Simulation summary

Task: estimate the r²SCAN result for cadmium-site sodium in zinc-blende cadmium sulphide.
Answer: distance between Na and its nearest neighbor S in the +1 charge state 2.55 Å, sodium displacement from the lattice site in the +1 charge state 0.69 Å, distance between Na and its nearest neighbor S in the 0 charge state 2.60 Å and sodium displacement from the lattice site in the 0 charge state 0.04 Å